Calculated properties

Formula & Space group & Method & Lowest direct band-to-band transition energy minus band gap in DD-r2SCANH [eV] \\
\hline
Zn$_3$Al$_2$Si$_7$Se$_4$ & P-4m2, no. 115 & DD-r2SCANH with spin-orbit coupling & 0.00 \\
Cu3TaTe4 & P-43m & DD-r2SCANH with spin-orbit coupling & 0.63 \\
Cs$_3$KRe$_2$N$_6$ & Cmc2$_1$, no. 36 & DD-r2SCANH with spin-orbit coupling & 0.05 \\
InPSe2S2 & C2/m & DD-r2SCANH with spin-orbit coupling & 0.15 \\
FeTiTe & F-43m, no. 216 & DD-r2SCANH with spin-orbit coupling & 0.51 \\
Hg$_2$SnSiP$_4$ & I-4, no. 82 & DD-r2SCANH with spin-orbit coupling & 0.00 \\
BeAl2HfN4 & Pc & DD-r2SCANH with spin-orbit coupling & 0.00 \\
BeSiO$_3$ & R-3c, no. 167 & DD-r2SCANH & 0.00 \\
Cs$_2$Ga$_2$O(AsO$_4$)$_2$ & P-1, no. 2 & DD-r2SCANH with spin-orbit coupling & 0.02 \\
3R-WS2 & R3m & DD-r2SCANH with spin-orbit coupling & 0.58 \\
GeS$_2$ & Cmmm, no. 65 & DD-r2SCANH with spin-orbit coupling & 0.00 \\
tetragonal TlInSe2 & I4/mcm & DD-r2SCANH with spin-orbit coupling & 0.00 \\
Cs$_3$CuSiTe$_3$Se & Cm, no. 8 & DD-r2SCANH with spin-orbit coupling & 0.01 \\
AgVO$_3$ & Fmmm, no. 69 & DD-r2SCANH with spin-orbit coupling & 0.00 \\
Na$_3$YSi$_6$O$_{15}$ & C2/m, no. 12 & DD-r2SCANH with spin-orbit coupling & 0.07 \\
Cd$_2$GaAlSb$_2$Te$_2$ & Pm, no. 6 & DD-r2SCANH with spin-orbit coupling & 0.00 \\